ScMn6Sn4Ge2 (P6/mmm); DFT-r2SCAN; highest magnetic moment on any atom: 3.44 Bohr magnetons; spontaneous magnetization: 0.00 T; absolute DOS spin polarization at EF: 0.00 %; energy by which FM order is favored over the best competing order: -16 meV per magnetic atom
Nb2TiC (No. 12); DFT-r2SCAN; highest magnetic moment on any atom: 0.65 Bohr magnetons; spontaneous magnetization: 0.00 T; absolute DOS spin polarization at EF: 0.00 %; energy by which FM order is favored over the best competing order: -12 meV per magnetic atom
CoLa3O7 (No. 63); DFT-r2SCAN; highest magnetic moment on any atom: 1.37 Bohr magnetons; spontaneous magnetization: 0.15 T; energy by which FM order is favored over the best competing order: 2 meV per magnetic atom
Ni8Fe3 (No. 12); DFT-r2SCAN; highest magnetic moment on any atom: 3.12 Bohr magnetons; spontaneous magnetization: 1.41 T; absolute DOS spin polarization at EF: 66 %; energy by which FM order is favored over the best competing order: 39 meV per magnetic atom
IrRu8Al7O32 (No. 2); DFT-r2SCAN (remark: the magnetic order is undecided); highest magnetic moment on any atom: 1.41 Bohr magnetons; spontaneous magnetization: 0.00 T
Mn2YO5 (No. 55); DFT-r2SCAN; highest magnetic moment on any atom: 3.15 Bohr magnetons; spontaneous magnetization: 0.00 T; energy by which FM order is favored over the best competing order: -31 meV per magnetic atom; vs lab value: Mn2YO5 (phase not stated): ordered moment = 3.25 μB (for Mn, 4.2 K, Mn3+ site, helical order, neutron diffraction)
IrU2C2 (No. 139); DFT-r2SCAN; highest magnetic moment on any atom: 1.15 Bohr magnetons; spontaneous magnetization: 0.40 T; absolute DOS spin polarization at EF: 64 %; energy by which FM order is favored over the best competing order: 25 meV per magnetic atom
Sr2Cu3O5 (Cmmm); DFT-r2SCAN; highest magnetic moment on any atom: 0.50 Bohr magnetons; spontaneous magnetization: 0.00 T